First-principles data

CuS₂ (100) (Pa3̄)/BaZrO₃ (100) (Pm3̄m) junction | r2SCAN+rVV10 | shortest distance across: 2.83 Å | interface dipole: 0.08 eV
Tc (101̄1) (P6₃/mmc)/Rh₂O₃ (100) (Pbcn) junction | r2SCAN+rVV10 | shortest distance across: 2.04 Å | interface dipole: 0.48 eV
Ni (111) (Fm3̄m)/Pr₂O₃ (0001) (P3̄m1) junction | r2SCAN+rVV10 | shortest distance across: 2.11 Å | interface dipole: 1.49 eV
Cmcm BaPd(010) on Pm-3m LaAlO3(110) | r2SCAN+rVV10 | shortest distance across: 2.54 Å | interface dipole: -0.64 eV
WC (101̄0) (P6̄m2)/AgGaSe₂ (110) (I4̄2d) junction | r2SCAN+rVV10 | shortest distance across: 1.94 Å | interface dipole: 1.04 eV
ThRh₃ (111) (Pm3̄m)/ZrS₂ (0001) (P3̄m1) junction | r2SCAN+rVV10 | shortest distance across: 2.28 Å | interface dipole: -1.55 eV
IrO₂ (100) (P4₂/mnm)/MgAl₂O₄ (110) (Fd3̄m) junction | r2SCAN+rVV10 | shortest distance across: 1.86 Å | interface dipole: 0.80 eV
P-3m1 Co2AlSi2(01-11) on I4mm Pb2ZrTiO6(110) [perovskite (100)] | r2SCAN+rVV10 | shortest distance across: 1.73 Å | interface dipole: 1.44 eV
Pm-3m TmIn3(100) on P212121 ZnO2H2(101) | r2SCAN+rVV10 | shortest distance across: 2.15 Å | interface dipole: 0.20 eV
Mo (111) (Im3̄m)/Li₂Te (111) (Fm3̄m) junction | r2SCAN+rVV10 | shortest distance across: 2.70 Å | interface dipole: 2.29 eV
P-6m2 NbN(10-10) on F-43m ErNiSb(110) | r2SCAN+rVV10 | shortest distance across: 1.93 Å | interface dipole: 1.93 eV
Ni₃P (101) (I4̄)/Ba₂TiSi₂O₈ (100) (P4bm) junction | r2SCAN+rVV10 | shortest distance across: 1.88 Å | interface dipole: 1.42 eV
LiGa (111) (Fd3̄m)/WS₂ (0001) (P6₃/mmc) junction | r2SCAN+rVV10 | shortest distance across: 2.41 Å | interface dipole: -1.37 eV
ScGe (010) (Cmcm)/CaTiO₃ (010) (Pnma) junction | r2SCAN+rVV10 | shortest distance across: 2.11 Å | interface dipole: -1.13 eV
MoSi₂ (001) (I4/mmm)/RbBr (100) (Fm3̄m) junction | r2SCAN+rVV10 | shortest distance across: 2.96 Å | interface dipole: 1.01 eV
HfRu (100) (Pm3̄m)/NiSi₃P₄ (100) (I4̄2m) junction | r2SCAN+rVV10 | shortest distance across: 2.23 Å | interface dipole: -1.21 eV